Computed values

When VSnS<sub>3</sub>Se in P2<sub>1</sub>/m (+1.5% [001] uniaxial strain, lateral dimensions fixed) is calculated with PBE+D3(BJ), the magnetic moment per atom is 0.1 Bohr magnetons per atom.

When CuFePCl in Pmm2 is calculated with PBE+D3(BJ), the magnetic moment per atom is 0.0 Bohr magnetons per atom.

When Mn<sub>3</sub>ZnTe<sub>4</sub> in P-43m is calculated with r2SCAN meta-GGA, the magnetic moment per atom is 1.9 Bohr magnetons per atom.

We ran DFT (PBE) on Mo<sub>3</sub>Ni<sub>2</sub>P in Fd-3m and found that its magnetic moment per atom is 0.0 Bohr magnetons per atom.

We ran DFT (PBE) on La2NiS4 in I4/mmm (-3% uniaxial strain along [001], other dimensions held) and found that its magnetic moment per atom is 0.1 Bohr magnetons per atom.

When CdMnTe2 in Pmmm is calculated with revTPSS, the magnetic moment per atom is 0.0 Bohr magnetons per atom.

When Li<sub>2</sub>TaOsO<sub>6</sub> in R3 (-1.2% (0001) biaxial strain) is calculated with DFT (PBE), the magnetic moment per atom is 0.3 Bohr magnetons per atom.

We ran DFT (PBEsol) on Ti2CrN3 in C2/m (+4.5% shear strain between [010] and [001]) and found that its magnetic moment per atom is 0.2 Bohr magnetons per atom.

We ran DFT-LDA on westerveldite (iron arsenide) (+1.6% (001) biaxial strain) and found that its magnetic moment per atom is 0.0 Bohr magnetons per atom.

We ran r2SCAN meta-GGA on Cu3Au-type MnNi<sub>3</sub> and found that its magnetic moment per atom is 1.4 Bohr magnetons per atom. In experiments on it, the saturation moment per atom is 1.1 μB (Cu3Au(L1_2) type, ordered, extrapolated to 0 K, highest reported value).

When AgCo2 in P-3m1 is calculated with PW91, the magnetic moment per atom is 1.1 Bohr magnetons per atom.

When RbTi2PCl6 in P4/mmm (on the lattice of RbZr2PCl6) is calculated with DFT-LDA, the magnetic moment per atom is 0.3 Bohr magnetons per atom.

When CuMnAs2O7 in C2 is calculated with PBE+U, the magnetic moment per atom is 0.0 Bohr magnetons per atom.

We ran HSE06 hybrid DFT on ordered Cd<sub>1.5</sub>Mg<sub>0.5</sub>CoO<sub>3</sub> in P31m (remark: not the ground state) and found that its magnetic moment per atom is 0.5 Bohr magnetons per atom.

We ran r2SCAN meta-GGA on monoclinic SnRuSr₂O₆ in C2/m, No. 12 and found that its magnetic moment per atom is 0.2 Bohr magnetons per atom.

When Ba<sub>2</sub>TiTaO<sub>6</sub> in P4/mmm is calculated with DFT (PBE), the magnetic moment per atom is 0.0 Bohr magnetons per atom.

We ran DFT (PBEsol) on MnNi<sub>2</sub>Al in Fm-3m (uniaxially strained by -1.5% along [001]) and found that its magnetic moment per atom is 1.0 Bohr magnetons per atom.

When LiVNCl in P-6m2 is calculated with PBE+D3(BJ), the magnetic moment per atom is 0.1 Bohr magnetons per atom.

We ran HSE06 hybrid DFT on CdMn2Te3 in P3m1 (+1% uniaxial strain along [0001]) and found that its magnetic moment per atom is 0.0 Bohr magnetons per atom.

When Ni8CO in P4/mmm is calculated with DFT (PBEsol), the magnetic moment per atom is 0.2 Bohr magnetons per atom.

We ran PBE+U on LiLaCr<sub>2</sub>O<sub>6</sub> in Pmc2<sub>1</sub> and found that its magnetic moment per atom is 0.4 Bohr magnetons per atom.

We ran DFT (PBE) on PbTi<sub>2</sub>NbO<sub>6</sub> in R32 and found that its magnetic moment per atom is 0.1 Bohr magnetons per atom.

When FePt<sub>3</sub> in P4/mmm (at 6 GPa) is calculated with RPBE, the magnetic moment per atom is 0.0 Bohr magnetons per atom. When FePt3 (disordered, Fm-3m) at ambient pressure is measured, the saturation moment per atom is 1 μB (disordered by plastic deformation, 24.9 at.% Fe).

We ran WC on ZrFe<sub>4</sub>Al<sub>8</sub> in I4/mmm (ferromagnetic configuration) and found that its magnetic moment per atom is 0.4 Bohr magnetons per atom.

When TiVO<sub>4</sub> in I-4m2 (initialized as orthorhombic Pmn2_1) is calculated with DFT (PBE), the magnetic moment per atom is 0.2 Bohr magnetons per atom.

When manganese dioxide (MnO<sub>2</sub>) in P4<sub>2</sub>nm (uniaxially strained by +0.5% along [110]) is calculated with DFT (PBE), the magnetic moment per atom is 0.0 Bohr magnetons per atom.

We ran r2SCAN meta-GGA on LiPCrO4 in Pnma and found that its magnetic moment per atom is 0.0 Bohr magnetons per atom.

When Fe2Co3Pt3 in Fmmm (on the lattice of Fe2Co3Ni3) is calculated with DFT (PBEsol), the magnetic moment per atom is 1.2 Bohr magnetons per atom.

When FePtNi<sub>6</sub> in Pmm2 is calculated with LDA (VWN), the magnetic moment per atom is 0.9 Bohr magnetons per atom.

When Sr<sub>2</sub>ZrRuO<sub>6</sub> in I4/m (ε<sub>biax</sub> = -4.5% in the (001) plane, all other strains zero) is calculated with HSE06 hybrid DFT, the magnetic moment per atom is 0.2 Bohr magnetons per atom.

We ran r2SCAN meta-GGA on YNbFe<sub>4</sub> in F-43m and found that its magnetic moment per atom is 1.1 Bohr magnetons per atom.

We ran DFT (PBE) on FeCoB in Amm2 (uniaxially strained by -3% along [100]) and found that its magnetic moment per atom is 0.9 Bohr magnetons per atom.